[ωB97M-V//r2SCAN+rVV10] SiMe4 adsorbed on AlN(0001), with NH2 on three in four of the top Al atoms and NH3 on the rest, coverage 1.00 per nm², intact (remark: not checked against measurements; the slab has an unscreened polarization field): electronic adsorption energy ΔE_ads, exothermic negative = -0.41 eV
[HSE06-D3//r2SCAN+rVV10] Ti(OiPr)4 adsorbed on bare InP(110), adsorbed without dissociation, 0.51/nm² (remark: the same calculation in r2SCAN+rVV10 missed its lab check): electronic adsorption energy ΔE_ads, exothermic negative = -2.13 eV
[r2SCAN+rVV10] pyrrole adsorbed on TiN(111), with a full layer of O in the places of the next N, adsorbed without dissociation, 1.08/nm² (remark: not checked against measurements; an idealized termination; a bond of the surface opens): electronic adsorption energy ΔE_ads, exothermic negative = -0.60 eV
[HSE06-D3//r2SCAN+rVV10] fluorinated α-Al2O3(0001) (5.1 nm⁻² terminal F, 5.1 nm⁻² bridging F) with adsorbed SiH4, adsorbed without dissociation, 0.73/nm² (remark: not checked against measurements): electronic adsorption energy ΔE_ads, exothermic negative = -0.35 eV
[RPBE-D3//r2SCAN+rVV10] HNMe2 adsorbed on Si(100)-(2×1), with one OH and one H on each dimer, and every OH on the same side of the row, adsorbed without dissociation, 0.85/nm² (remark: not checked against measurements): electronic adsorption energy ΔE_ads, exothermic negative = -0.78 eV
[optB88-vdW//rev-vdW-DF2] SiI2(ads) on Si-terminated MoSi2(112), tetragonal phase (remark: the same calculation in rev-vdW-DF2 missed its lab check; a pose with a barely broken bond is lower; some starts fell apart, so it may be short-lived): adsorbate binding energy (negative = attractive) = -2.37 eV, formation energy taking HI(g), SiH4(g) and H2(g) as reference states = -2.49 eV
[r2SCAN+rVV10] MeOH adsorbed on bare W(110), coverage 0.88 per nm², intact (remark: this method missed its lab check): electronic adsorption energy ΔE_ads, exothermic negative = -1.05 eV
[rev-vdW-DF2//r2SCAN+rVV10] CF4 adsorbed on bare monoclinic HfO2(-111), coverage 0.76 per nm², intact (remark: not checked against measurements): electronic adsorption energy ΔE_ads, exothermic negative = -0.26 eV
[CCSD(T)-corrected RPA+rSE//r2SCAN+rVV10] RuCp2 adsorbed on β-Si3N4(0001) with 6.0 F and 6.0 NH per nm², adsorbed without dissociation, 0.67/nm² (remark: not checked against measurements; the cluster correction is less sure than usual): electronic adsorption energy ΔE_ads, exothermic negative = -0.43 eV
[r2SCAN+rVV10] AlMe2Cl adsorbed on fluorinated hexagonal La2O3(0001), with 15.0 F per nm², adsorbed without dissociation, 0.83/nm² (remark: not checked against measurements; one of several forms of this termination; counts from the monomer, though the vapour can be largely dimers; the surface is metastable, as it has a lower form): electronic adsorption energy ΔE_ads, exothermic negative = -1.76 eV
[ωB97M-V//r2SCAN+rVV10] trimethyl(pyrrolidino)silane adsorbed on diamond(100)-(2×1), with one H on each dimer atom, adsorbed without dissociation, 0.99/nm² (remark: not checked against measurements): electronic adsorption energy ΔE_ads, exothermic negative = -0.78 eV
[rev-vdW-DF2//r2SCAN+rVV10] atomic O adsorbed on chlorinated rutile TiO2(110), with 2.6 terminal Cl and 2.6 bridging Cl per nm², adsorbate density 0.87 nm^-2 (remark: not checked against measurements; depends on the slab's thickness; a bond of the surface opens): electronic adsorption energy ΔE_ads, exothermic negative = -3.46 eV, adsorption energy E_ads, with ½ E(O2) as the adsorbate reference = -0.37 eV